With DFT (r2SCAN), we obtain for YZrNi4 (space group F-43m) a colour CIELAB (L*) of 84, a colour CIELAB (a*) of 2, a colour CIELAB (b*) of 8 and a colour CIELAB (C*) of 8.
Calculations on Mg14ZnSi (space group Amm2) with DFT (r2SCAN) yield a colour CIELAB (L*) of 95, a colour CIELAB (a*) of 0.00, a colour CIELAB (b*) of 0.00 and a colour CIELAB (C*) of 1.
With DFT (r2SCAN), we obtain for Ti2RuAl3 (space group P63/mmc) a colour CIELAB (L*) of 79, a colour CIELAB (a*) of 1, a colour CIELAB (b*) of 3 and a colour CIELAB (C*) of 3.
With DFT (r2SCAN), we obtain for W8Ru (space group I4/mmm) a colour CIELAB (L*) of 78, a colour CIELAB (a*) of 1, a colour CIELAB (b*) of -2 and a colour CIELAB (C*) of 3.
With DFT (r2SCAN), we obtain for HoNi10Si2 (space group P4/nmm) a colour CIELAB (L*) of 82, a colour CIELAB (a*) of 0.00, a colour CIELAB (b*) of 1 and a colour CIELAB (C*) of 1.
With DFT (r2SCAN), we obtain for Ti3AuC (space group Cmcm) a colour CIELAB (L*) of 76, a colour CIELAB (a*) of 2, a colour CIELAB (b*) of 7 and a colour CIELAB (C*) of 7.
Calculations on Pd2CuGa6 (space group P-3m1) with DFT (r2SCAN) yield a colour CIELAB (L*) of 83, a colour CIELAB (a*) of 8, a colour CIELAB (b*) of -5 and a colour CIELAB (C*) of 9.
Calculations on ScRhIrAl (space group F-43m) with DFT (r2SCAN) yield a colour CIELAB (L*) of 75, a colour CIELAB (a*) of 9, a colour CIELAB (b*) of 10 and a colour CIELAB (C*) of 14.
With DFT (r2SCAN), we obtain for Ba2Zn17 (space group R-3m) a colour CIELAB (L*) of 88, a colour CIELAB (a*) of 0.00, a colour CIELAB (b*) of -1 and a colour CIELAB (C*) of 1.
With DFT (r2SCAN), we obtain for Ru2CrAl (space group P4/mmm) a colour CIELAB (L*) of 83, a colour CIELAB (a*) of 1, a colour CIELAB (b*) of 5 and a colour CIELAB (C*) of 5.
Calculations on MnFeRuGe (space group F-43m) with DFT (r2SCAN) yield a colour CIELAB (L*) of 76, a colour CIELAB (a*) of 1, a colour CIELAB (b*) of -3 and a colour CIELAB (C*) of 3.
Calculations on La4AuGa3 (space group Pmm2) with DFT (r2SCAN) yield a colour CIELAB (L*) of 79, a colour CIELAB (a*) of -2, a colour CIELAB (b*) of 2 and a colour CIELAB (C*) of 3.
With DFT (r2SCAN), we obtain for Ti3AuO (space group Pm-3m) a colour CIELAB (L*) of 80, a colour CIELAB (a*) of -9, a colour CIELAB (b*) of 6 and a colour CIELAB (C*) of 11.
Calculations on Ni2RhSe6 (space group C2/m) with r2SCAN+rVV10 yield a colour CIELAB (L*) of 80, a colour CIELAB (a*) of 2, a colour CIELAB (b*) of 3 and a colour CIELAB (C*) of 4.
With DFT (r2SCAN), we obtain for SrRh6SiAs3 (space group P-6m2) a colour CIELAB (L*) of 77, a colour CIELAB (a*) of 2, a colour CIELAB (b*) of -2 and a colour CIELAB (C*) of 3.
With DFT (r2SCAN), we obtain for Y2ScRhAl3Si2 (space group Amm2) a colour CIELAB (L*) of 75, a colour CIELAB (a*) of 2, a colour CIELAB (b*) of -2 and a colour CIELAB (C*) of 3.
With DFT (r2SCAN), we obtain for RhIr5 (space group P4/mmm) a colour CIELAB (L*) of 90, a colour CIELAB (a*) of 0.00, a colour CIELAB (b*) of -1 and a colour CIELAB (C*) of 1.
Calculations on ScNi5 (space group F-43m) with DFT (r2SCAN) yield a colour CIELAB (L*) of 84, a colour CIELAB (a*) of 0.00, a colour CIELAB (b*) of 8 and a colour CIELAB (C*) of 8.
With DFT (r2SCAN), we obtain for La2Ni4In5 (space group Fmmm) a colour CIELAB (L*) of 76, a colour CIELAB (a*) of 3, a colour CIELAB (b*) of -2 and a colour CIELAB (C*) of 3.
With DFT (r2SCAN), we obtain for YHf2Pd9 (space group P4/mmm) a colour CIELAB (L*) of 82, a colour CIELAB (a*) of -1, a colour CIELAB (b*) of -3 and a colour CIELAB (C*) of 3.
Calculations on Sm3TlC (space group Pm-3m) with DFT (r2SCAN) yield a colour CIELAB (L*) of 74, a colour CIELAB (a*) of 3, a colour CIELAB (b*) of -4 and a colour CIELAB (C*) of 5.
With DFT (r2SCAN), we obtain for Cu4InAl (space group F-43m) a colour CIELAB (L*) of 89, a colour CIELAB (a*) of 1, a colour CIELAB (b*) of 3 and a colour CIELAB (C*) of 3.
Calculations on Sr2Al2Ge2P (space group C2/m) with DFT (r2SCAN) yield a colour CIELAB (L*) of 70, a colour CIELAB (a*) of 2, a colour CIELAB (b*) of -4 and a colour CIELAB (C*) of 5.
Calculations on Sc2GeSe (space group R-3m) with DFT (r2SCAN) yield a colour CIELAB (L*) of 70, a colour CIELAB (a*) of 2, a colour CIELAB (b*) of 3 and a colour CIELAB (C*) of 4.
Calculations on SrCu2Ga (space group Pmmn) with DFT (r2SCAN) yield a colour CIELAB (L*) of 86, a colour CIELAB (a*) of 0.00, a colour CIELAB (b*) of 9 and a colour CIELAB (C*) of 9.
Calculations on Ti2Ta2Nb3 (space group C2/m) with DFT (r2SCAN) yield a colour CIELAB (L*) of 77, a colour CIELAB (a*) of 6, a colour CIELAB (b*) of 2 and a colour CIELAB (C*) of 6.
Calculations on UHg2 (space group P6/mmm) with DFT (r2SCAN) yield a colour CIELAB (L*) of 82, a colour CIELAB (a*) of 0.00, a colour CIELAB (b*) of 1 and a colour CIELAB (C*) of 1.
Calculations on Ca2MgSi2 (space group C2/m) with DFT (r2SCAN) yield a colour CIELAB (L*) of 74, a colour CIELAB (a*) of 0.00, a colour CIELAB (b*) of -4 and a colour CIELAB (C*) of 4.
With r2SCAN+rVV10, we obtain for Rb2Pb2PaS6 (space group C2/m) a colour CIELAB (L*) of 52, a colour CIELAB (a*) of -1, a colour CIELAB (b*) of -7 and a colour CIELAB (C*) of 7.
With DFT (r2SCAN), we obtain for Zr2Rh5Si (space group Pbam) a colour CIELAB (L*) of 79, a colour CIELAB (a*) of 0.00, a colour CIELAB (b*) of 1 and a colour CIELAB (C*) of 1.
Calculations on Y2NiC4 (space group Ibam) with DFT (r2SCAN) yield a colour CIELAB (L*) of 70, a colour CIELAB (a*) of 0.00, a colour CIELAB (b*) of 1 and a colour CIELAB (C*) of 1.
With DFT (r2SCAN), we obtain for YIrBN (space group P4/nmm) a colour CIELAB (L*) of 67, a colour CIELAB (a*) of 6, a colour CIELAB (b*) of 7 and a colour CIELAB (C*) of 9.